DFT results

V12Au3Al (space group No. 47)
functional: r2SCAN
Drude plasma frequency: 1.50 eV
vF,rms: 1.12 ×10⁵ m/s
λ × ρ0: 27.2 ×10⁻¹⁶ Ω m²
minimum plasma frequency: 1.24 eV
plasma frequency along the direction where it is highest: 1.62 eV
best-axis ρλ: 23.5 ×10⁻¹⁶ Ω m²

C10H8O4 (space group No. 2)
functional: r2SCAN + SOC
valence-band spin splitting: 0.00 meV
α (VB spin splitting): 0.00 eV Å
conduction-electron spin splitting: 0.00 meV
coefficient α of the linear-in-k spin splitting in the conduction band: 0.00 eV Å

Ca2CeHfP4 (space group No. 10)
functional: r2SCAN
conduction-band effective mass: 0.32 m0

C9H10Br2O (space group No. 2)
functional: r2SCAN+rVV10
E above hull: 173 meV/atom
energy of cohesion: 4.61 eV/atom
density: 2.06 g/cm3

MgAl2S4 (space group No. 166)
functional: r2SCAN+rVV10
conduction-band effective mass: 0.48 m0

Cs4Ce3PuSe8 (space group R-3m)
functional: r2SCAN+rVV10
cell volume per atom: 35 Å3/atom

Ba2AuZn3Sn4 (space group P-4m2)
functional: r2SCAN
formation energy: -0.5 eV/atom

β-Sn2P2O7 (space group No. 2), 119Sn Mössbauer parameters
functional: r2SCAN
average isomer shift relative to CaSnO3 or SnO2: 3.39 mm/s